Computed values

We ran r²SCAN on orthorhombic Cs₃O₅Re (#63) and found that its stabilisation energy of the self-trapped hole relative to the delocalised hole is 1.28 eV and its single-particle level of the hole polaron measured from the VBM is 2.80 eV.